formula; symmetry; case; method; remark; result
ordered Cd₁.₅Zn₀.₅SnO₃; C2, no. 5; -; r²SCAN; -; formation energy from the elements -1.17 eV/atom
MgHgZn2S4; R3m; -; PET-MAD-S 1.6+D3(BJ) (machine-learned potential); -; lowest q = 0 optical phonon frequency ν_opt (minus sign if imaginary) 27.45 cm⁻¹
Ge₂Mn₃Sn; P6/mmm, no. 191; -; HSE12s; "doubtful: it relaxed to a cell whose proportions differ from the given one's by over 8%; without LO-TO splitting"; highest optical phonon frequency at Γ 263 cm⁻¹
B₄TaZr; P6/mmm, no. 191; -; PET-OMAD-S (machine-learned potential); -; bulk modulus K 230 GPa
AuPtRhY; Pmmm, no. 47; -; HSE06; -; formation energy from the elements -0.90 eV/atom
Pt₂RhSc; P4/mmm, no. 123; at the lattice parameters of ScRhAu₂; r²SCAN; -; "basal-plane resistivity due to electron-phonon scattering at room temperature 17.32 μΩ cm; ρph(300 K) along c 19.38 μΩ cm; λ 0.464; electron MFP at room temperature 5.297 nm"
Ag₂CdGeSe₂Te₂; C2, no. 5; -; evGW0@r²SCAN; -; computed band gap Eg 0.57 eV
AlGaTi; P6̄m2, no. 187; -; PET-OMAD-S (machine-learned potential); -; bulk modulus K 109 GPa
LiSi₂Y₂; P4/mbm, no. 127; at the lattice parameters of Y₂IrSi₂; r²SCAN; -; "average nearest-neighbor distance 2.596 Å; average Li-site bond length (4 nearest neighbors) 2.564 Å"
ordered NbSe₁.₅Te₀.₅; P6̄m2, no. 187; -; LDA; doubtful: it includes the strain energy of another functional's geometry; formation energy from the elements -0.72 eV/atom
CHfTi; Pmn2₁, no. 31; -; GGA-PBEsol; -; formation energy from the elements -0.65 eV/atom
Na2LiInBr2Cl4; P1; -; r²SCAN; -; "maximum zone-centre vibrational frequency of the computational cell 270.2 cm⁻¹; energy of mixing ΔE_mix (reference states: Na₂LiInBr₆ and Na₂LiInCl₆, both in space group R3) 0.116 meV/atom"
Al₅As₃GaSb₃; P3m1, no. 156; -; r²SCAN; -; "lowest q = 0 optical phonon frequency ν_opt (minus sign if imaginary) 36.71 cm⁻¹; orientation-averaged phonon thermal conductivity at room temperature 30.18 W/mK; κ_lat ⊥ c at room temperature 35.31 W/mK; isotopically pure lattice thermal conductivity κ_pure at room temperature, averaged over x, y and z 30.75 W/mK"
K3F2Br; Immm; +1.5% uniaxial strain along [100]; GGA-PBEsol; -; "strain energy 0.368 meV/atom; uniaxial stress (tension positive) 0.314 GPa"
ordered Sc₀.₂₅Ga₀.₅Al₀.₂₅N; P4̄2m, no. 111; -; GGA-PBEsol; -; Debye temperature from elastic constants 581.3 K
Ge₂NSc₂Y₂; I4/mmm, no. 139; -; GGA-PBEsol; -; "lowest q = 0 optical phonon frequency ν_opt (minus sign if imaginary) 105.9 cm⁻¹; basal-plane resistivity due to electron-phonon scattering at room temperature 72.00 μΩ cm; ρph(300 K) along c 95.33 μΩ cm; λ 0.400; electron MFP at room temperature 2.845 nm"
ordered AuTlI₁.₅Br₂.₅; P1, no. 1; +1.5% biaxial strain parallel to (001); r²SCAN+rVV10; -; V/N 35.3 Å³/atom
ordered Hg₀.₅Cd₀.₅Se₀.₇₅Te₀.₂₅; Pm, no. 6; -1.5% biaxial strain parallel to (100); HSE06; -; computed band gap Eg 0.33 eV
VRuIrGa; F-43m; -; GGA-PBEsol; -; "elastic stiffness c12 234.6 GPa; elastic stiffness c44 110.7 GPa; max. atomic spin moment ms 0.876 μ_B; Poisson's ratio (Voigt–Reuss–Hill average) 0.370; longitudinal sound speed in the polycrystalline material 5.316 km/s; polycrystalline transverse sound velocity 2.417 km/s"
Fe₂Mn; Cmcm, no. 63; -1.2% biaxial strain parallel to (100); r²SCAN; -; V/N 9.9 Å³/atom
Nb2Ni; I4/mcm; +2.4% biaxial strain in the (100) plane; r²SCAN; -; "density of states N(E) averaged over approximately EF ± 0.2 eV 1.084 states/eV per atom; strain energy 14.59 meV/atom; mean in-plane stress σ∥ (positive = tensile) 6.200 GPa"
Na2LiAsSe4; I-4; -; r²SCAN; -; direction-averaged hole mass mh (harmonic mean) 1.005 mₑ
In₂LaNiSi; Imm2, no. 44; at the lattice parameters of LaPdIn₂Si; r²SCAN; -; computed band gap Eg 0.00 eV
Mn₃Ni₂; P4/mmm, no. 123; -; optB88-vdW+SOC; doubtful; "density of states N(E) averaged over approximately EF ± 0.2 eV 0.910 states/eV per atom; max. atomic spin moment ms 3.402 μ_B; highest atom-resolved orbital moment mL in absolute value 0.050 μ_B"
ordered KSnTe₀.₅Se₂.₅; P1, no. 1; -; GGA-PBEsol; doubtful: it relaxed to a cell whose proportions differ from the given one's by over 8%; "direction-averaged hole mass mh (harmonic mean) 1.453 mₑ; polycrystalline shear modulus in the Voigt-Reuss-Hill approximation 5.77 GPa; Hill-averaged Young's modulus 15.11 GPa; Poisson's ratio (Voigt–Reuss–Hill average) 0.310; longitudinal sound speed in the polycrystalline material 2.214 km/s"
AlMo₃TaZr₃; R3, no. 146; -; PET-OMAD-S (machine-learned potential); -; lowest q = 0 optical phonon frequency ν_opt (minus sign if imaginary) 108.7 cm⁻¹
TiSiC2; P63mc; -1.5% biaxial strain in the (10-10) plane; MACE-MPA-0 (machine-learned potential); -; V/N 11.4 Å³/atom
Cd₄Mg₂S₃Se₃; P3m1, no. 156; at 4.5 GPa; PBEsol+D3; -; V/N 23.5 Å³/atom
Mg3Se2Te; I-4m2; -; PET-OMat-S+D3(BJ) (machine-learned potential); -; V/N 28.1 Å³/atom
Hf2SiN; Immm; -; GGA-PBEsol; without LO-TO splitting; highest optical phonon frequency at Γ 577 cm⁻¹
ordered Sn₀.₂₅Ge₀.₆₂₅Si₀.₁₂₅; P3m1, no. 156; under uniaxial strain of +3% in the [0001] direction; r²SCAN; -; "strain energy 9.432 meV/atom; uniaxial stress (tension positive) 3.890 GPa"
AgBa₂P; R3m, no. 160; -; LDA; -; "elastic stiffness c13 22.05 GPa; elastic stiffness c33 47.93 GPa; elastic stiffness c44 20.71 GPa; Poisson's ratio (Voigt–Reuss–Hill average) 0.307; longitudinal sound speed in the polycrystalline material 3.169 km/s; polycrystalline transverse sound velocity 1.673 km/s"